Computed values

According to HSE06, a vanadium-on-Pb substitution in CaPbF6 [Fm-3m] (site fraction 1/4) (remark: doubtful) has a calculated widest gap near the Fermi level of 3.142 eV.